[DFT (PBEsol)] triclinic AuCuSn₃ (space group #2), Au_Cu× center, 30-site supercell: average outward displacement of the defect's nearest neighbors = 0.087 Å, largest displacement of a host atom = 0.255 Å
[r2SCAN meta-GGA] BaCaN4 (space group C2), neutral Ca vacancy, 24-atom cell: average outward displacement of the defect's nearest neighbors = 0.074 Å, largest displacement of a host atom = 0.160 Å
[r2SCAN meta-GGA] Zr2MoRh (space group Fm-3m), neutral Mo-on-Zr antisite, 32-atom cell: average outward displacement of the defect's nearest neighbors = -0.061 Å, largest displacement of a host atom = 0.118 Å
[r2SCAN meta-GGA] tetragonal BaCuCrAs₂ (space group #119), Cr_Cu× center, 25-site supercell: average outward displacement of the defect's nearest neighbors = 0.021 Å, largest displacement of a host atom = 0.050 Å
[r2SCAN meta-GGA] Pt3AuAs8 (space group R-3), neutral As vacancy (next to 1 As and 3 Pt), 24-atom cell: average outward displacement of the defect's nearest neighbors = -0.044 Å, largest displacement of a host atom = 0.304 Å
[r2SCAN meta-GGA] triclinic GaAlAsSb (space group #1), As_Al× center (site 1 of 3), 36-site supercell: average outward displacement of the defect's nearest neighbors = 0.131 Å, largest displacement of a host atom = 0.213 Å
[r2SCAN meta-GGA] tetragonal La₂Pd₅Ge₂ (space group #123), Va_Pd× center (14-fold site), 36-site supercell: average outward displacement of the defect's nearest neighbors = 0.002 Å, largest displacement of a host atom = 0.051 Å
[r2SCAN meta-GGA] tetragonal FeRh₄ZnIn₂ (space group #123), Va_Rh× center, 32-site supercell: average outward displacement of the defect's nearest neighbors = -0.059 Å, largest displacement of a host atom = 0.129 Å